First-principles data

monoclinic HfO2, La–Si complex (La_{Hf}–Si_{Hf}), charge 0, spin 1/2, about C1 symmetry, nucleus: Hf with 7 O at 2.04 to 2.23 Å, 2.17 Å from the atom with the most spin | HSE (remark: a lower, rearranged state exists; the isotropic part lacks core polarization) | smallest-magnitude principal value of the ¹⁷⁷Hf hyperfine tensor: -9.44 MHz | ¹⁷⁷Hf A-tensor eigenvalue of intermediate magnitude: -9.67 MHz | largest-magnitude principal value of the ¹⁷⁷Hf hyperfine tensor: -11.1 MHz
hafnon (HfSiO4), B–N complex (B_{Si}–N_{O}), charge +3, spin 1/2, about C1 symmetry, nucleus: Hf with 8 O at 2.06 to 2.59 Å, 3.37 Å from the atom with the most spin | HSE (remark: the isotropic part lacks core polarization) | smallest-magnitude principal value of the ¹⁷⁷Hf hyperfine tensor: 10.0 MHz | ¹⁷⁷Hf A-tensor eigenvalue of intermediate magnitude: 10.1 MHz | largest-magnitude principal value of the ¹⁷⁷Hf hyperfine tensor: 15.1 MHz
HfZrO4 (Pc), Ga–Sc complex (Ga_{Hf}–Sc_{Hf}), polar orthorhombic phase, Hf and Zr in alternate (001) planes, charge -1, spin 1/2, about C1 symmetry, nucleus: Hf with 7 O at 2.03 to 2.31 Å, 4.7 Å from the atom with the most spin | HSE (remark: this charge is never the stable one; the isotropic part lacks core polarization) | smallest-magnitude principal value of the ¹⁷⁷Hf hyperfine tensor: 2.90 MHz | ¹⁷⁷Hf A-tensor eigenvalue of intermediate magnitude: 2.92 MHz | largest-magnitude principal value of the ¹⁷⁷Hf hyperfine tensor: 5.41 MHz